First-principles data

formula; case; functional; remark; initial-state O 1s core-level binding energy shift relative to the O average in the defect-free film [eV]; initial-state contribution to the O 1s binding energy shift, referenced to the same atom with no defect present [eV]
a-In–Ga–Zn–O with cation ratio In:Ga:Zn = 1:1:4; "O atom (bonded to 1 Ga and 2 Zn; 3.09 Å from the defect) at interstitial H (charge -1; as H on metal; nearest metals Zn at 1.6 Å, Zn at 1.7 Å, Ga at 3.0 Å, Ga at 3.1 Å and Zn at 3.6 Å)"; r2SCAN; "not checked against measurements; a learned potential made the glass; usually not the lowest form at this charge; without the cell's charged background, about 0.2 eV higher per unit of positive charge; with the core hole its sign may differ"; -0.19; 0.04
a-In–Ga–Zn–O with cation ratio In:Ga:Zn = 2:1:2; "O atom (bonded to 2 In, 1 Ga and 1 Zn; 3.80 Å from the defect) at an O vacancy with one H 2.9 Å away (charge -1; as H on metal; the missing O was bonded to 2 Ga and 1 Zn; the metals nearest to the vacant site are In at 2.1 Å, In at 2.1 Å, Zn at 2.2 Å, Zn at 3.3 Å and Ga at 3.4 Å)"; r2SCAN; "not checked against measurements; a learned potential made the glass; it may ionize in a larger cell; metals trap two of the electrons, and in HSE06 such forms are almost never as stable as charge +1; includes a lasting rearrangement of the glass; without the cell's charged background, about 0.2 eV higher per unit of positive charge; with the core hole its sign may differ"; 0.07; -0.07
amorphous In-Ga oxide (In:Ga = 1:1); "O atom (bonded to 3 Ga; to 1 In and 3 Ga without the defect; 1.82 Å from the defect) at an O vacancy (charge +2; the missing O was bonded to 2 In and 2 Ga; nearest metals Ga at 2.0 Å, Ga at 2.1 Å, In at 2.4 Å, In at 2.5 Å and Ga at 3.2 Å)"; r2SCAN; "not checked against measurements; a learned potential made the glass; without the cell's charged background, about 0.2 eV higher per unit of positive charge; with the core hole its sign may differ"; 0.33; -0.10
amorphous In-Ga-Zn oxide (In:Ga:Zn = 3:1:2); "O atom (bonded to 3 In and 1 Zn; 3.63 Å from the defect) at interstitial H (charge +1; as a hydroxyl; nearest metals Zn at 2.5 Å, In at 2.5 Å, In at 2.8 Å, In at 2.9 Å and Ga at 2.9 Å)"; r2SCAN; "not checked against measurements; a learned potential made the glass; without the cell's charged background, about 0.2 eV higher per unit of positive charge; with the core hole its sign may differ"; 0.20; 0.34
a-In–Ga–Zn–O with cation ratio In:Ga:Zn = 1:3:2; "O atom (of a hydroxyl; neighbours Ga at 1.87 Å (which has 4 O), In at 2.20 Å (5 O); H at 0.975 Å; 0.97 Å from the defect) at interstitial H (charge +1; as a hydroxyl; nearest metals Ga at 2.4 Å, In at 2.6 Å, Ga at 2.7 Å, Zn at 2.9 Å and Ga at 3.2 Å)"; r2SCAN; "not checked against measurements; a learned potential made the glass; without the cell's charged background, about 0.2 eV higher per unit of positive charge; with the core hole its sign may differ"; 0.96; 1.42
non-crystalline InGaZnO4; "O atom (bonded to 1 In and 2 Ga; 3.47 Å from the defect) at an O vacancy holding one H (charge -1; as H on metal; the missing O was bonded to 1 In, 2 Ga and 1 Zn; nearest metals Ga at 1.5 Å, Zn at 1.7 Å, In at 2.4 Å, Ga at 2.5 Å and Ga at 2.9 Å)"; r2SCAN; "not checked against measurements; a learned potential made the glass; it may ionize in a larger cell; metals trap two of the electrons, and in HSE06 such forms are almost never as stable as charge +1; without the cell's charged background, about 0.2 eV higher per unit of positive charge; with the core hole its sign may differ"; 0.28; 0.10
a-In–Ga–Zn–O with cation ratio In:Ga:Zn = 5:1:3; "O atom (bonded to 1 Ga and 3 Zn; 2.76 Å from the defect) at an O vacancy (charge 0; the missing O was bonded to 1 In, 1 Ga and 1 Zn; nearest metals Ga at 1.4 Å, Zn at 1.6 Å, In at 2.1 Å, Zn at 3.3 Å and Zn at 3.4 Å)"; r2SCAN; "not checked against measurements; a learned potential made the glass; with the core hole its sign may differ"; 0.30; -0.04
amorphous InGaO_x (In/Ga = 1/2); "O atom (bonded to 1 In and 2 Ga; 2.92 Å from the defect) at an O vacancy holding one H (charge +1; as H on metal; the missing O was bonded to 2 Ga; nearest metals Ga at 1.8 Å, Ga at 2.0 Å, Ga at 2.7 Å, In at 3.3 Å and In at 3.6 Å)"; r2SCAN; "not checked against measurements; a learned potential made the glass; without the cell's charged background, about 0.2 eV higher per unit of positive charge; with the core hole its sign may differ"; 0.56; 0.09
amorphous InGaO_x (In/Ga = 3/1); "O atom (bonded to 3 In and 1 Ga; 3.84 Å from the defect) at interstitial H (charge -1; as H on metal; nearest metals Ga at 1.7 Å, In at 2.3 Å, Ga at 2.9 Å, Ga at 3.2 Å and In at 3.3 Å)"; r2SCAN; "not checked against measurements; a learned potential made the glass; usually not the lowest form at this charge; without the cell's charged background, about 0.2 eV higher per unit of positive charge; with the core hole its sign may differ"; -0.62; -0.03
amorphous In-Ga-Zn oxide (In:Ga:Zn = 2:3:1); "O atom (bonded to 2 In, 1 Ga and 1 Zn; 3.55 Å from the defect) at an O vacancy (charge +2; the missing O was bonded to 2 In, 1 Ga and 1 Zn; nearest metals In at 2.0 Å, Zn at 2.0 Å, In at 2.4 Å, Ga at 2.6 Å and Ga at 3.6 Å)"; r2SCAN; "not checked against measurements; a learned potential made the glass; without the cell's charged background, about 0.2 eV higher per unit of positive charge; with the core hole its sign may differ"; 0.28; 0.21
amorphous GaZnO_x (Ga/Zn = 1/1); "O atom (bonded to 1 Ga and 2 Zn; 3.62 Å from the defect) at interstitial H (charge -1; as H on metal; nearest metals Zn at 1.7 Å, Zn at 1.8 Å, Zn at 2.3 Å, Zn at 2.4 Å and Zn at 2.7 Å)"; r2SCAN; "not checked against measurements; a learned potential made the glass; usually not the lowest form at this charge; includes a lasting rearrangement of the glass; without the cell's charged background, about 0.2 eV higher per unit of positive charge; with the core hole its sign may differ"; -0.34; -0.12
amorphous InGaO_x (In/Ga = 2/1); "O atom (bonded to 3 In; 3.73 Å from the defect) at interstitial H (charge +1; as a hydroxyl; nearest metals In at 2.3 Å, In at 2.5 Å, In at 2.8 Å, In at 2.8 Å and In at 2.8 Å)"; r2SCAN; "not checked against measurements; a learned potential made the glass; without the cell's charged background, about 0.2 eV higher per unit of positive charge; with the core hole its sign may differ"; -0.47; -0.05